Calculated properties

La36Mo5SeO72 (#2) by r2SCAN meta-GGA -> theoretical band gap 2.72 eV
imiterite (Ag2HgS2) (#14) by DD-r2SCANH with spin-orbit coupling -> theoretical band gap 1.52 eV